Calculated properties

1. Ti3WN6 (space group Cmc21): r²SCAN harmonic mean of the directional hole effective masses 1.300 m_0
2. BeAg2HfS4 (space group I-42m, No. 121): LDA harmonic mean of the directional hole effective masses 3.870 m_0
3. Na4CuCl5 (space group R3m, No. 160): r²SCAN harmonic mean of the directional hole effective masses 1.962 m_0
4. GaAl4BP6 (space group P3m1, No. 156): r²SCAN harmonic mean of the directional hole effective masses 0.352 m_0, G_H 55.46 GPa, aggregate Young's modulus Y (VRH) 139.4 GPa, elastic stiffness coefficient c11 169.3 GPa, elastic stiffness coefficient c12 59.35 GPa
5. K2HgTiSe4 (space group I-42m, No. 121): PBEsol harmonic mean of the directional hole effective masses 1.023 m_0, G_H 13.60 GPa, aggregate Young's modulus Y (VRH) 34.65 GPa, elastic stiffness coefficient c11 42.96 GPa, elastic stiffness coefficient c12 14.65 GPa
6. sodium manganese dioxide (space group P2/c, No. 13): PBEsol (remark: doubtful) harmonic mean of the directional hole effective masses 0.836 m_0
7. C9H14F6N2O4 (space group P21): rVV10 (remark: doubtful) harmonic mean of the directional hole effective masses 8.338 m_0
8. LiAgGa2Se4 (space group I-4, No. 82): PBEsol harmonic mean of the directional hole effective masses 0.369 m_0, G_H 18.01 GPa, aggregate Young's modulus Y (VRH) 47.99 GPa, elastic stiffness coefficient c11 64.33 GPa, elastic stiffness coefficient c12 38.49 GPa
9. beta-PbO (space group Pbcm), at 4 GPa: v2-sregTM harmonic mean of the directional hole effective masses 1.685 m_0
10. Ga2Se2Te (space group I41md, No. 109), -0.75% biaxial strain in the (001) plane: PBEsol harmonic mean of the directional hole effective masses 0.360 m_0, energy difference ΔE with respect to the unstrained lattice 0.743 meV per atom, mean in-plane stress σ_∥ (positive = tensile) -0.469 GPa
11. Ge2Bi2Se5, two-dimensional crystal, +1% biaxial strain in its plane: r²SCAN harmonic mean of the directional hole effective masses 1.022 m_0, energy difference ΔE with respect to the unstrained lattice 1.374 meV per atom, average in-plane stress (tensile positive) 1.574 N/m
12. TiSi3O8 (space group P2/m, No. 10), +1.5% biaxial strain in the (001) plane: revTPSS harmonic mean of the directional hole effective masses 1.489 m_0, energy difference ΔE with respect to the unstrained lattice 5.274 meV per atom, mean in-plane stress σ_∥ (positive = tensile) 7.041 GPa
13. Lu2C2N4O (space group C2/c, No. 15), on the lattice of La2C2N4O: PBEsol harmonic mean of the directional hole effective masses 1.384 m_0
14. NaCuC2 (space group P4/mmm, No. 123): r2SCAN+D3(BJ) harmonic mean of the directional hole effective masses 1.545 m_0
15. monoclinic indium niobate, -2% biaxial strain in the (001) plane: PBEsol (remark: doubtful) harmonic mean of the directional hole effective masses 1.938 m_0
16. Cd4OS3 (space group Pmn21), +3% uniaxial strain along [100], other dimensions held: PBEsol harmonic mean of the directional hole effective masses 0.289 m_0, uniaxial tensile stress (negative in compression) 2.694 GPa